Calculated properties

Task: estimate the r2SCAN meta-GGA result for K substituting for Au at the Σ7 (321)[-111] symmetric tilt grain boundary in fcc Au (one K atom per 0.32 nm² of boundary, pulled along its normal at 0 K with the lateral lattice held, 44-site bicrystal 5.1 Å across at its narrowest with boundaries 12 Å apart, strain counted from the clean bicrystal's length).
Answer: most-stretched Au–Au bond length at 0% strain 3.16 Å and largest void radius at 0% strain (measured to the nearest nucleus) 2.2 Å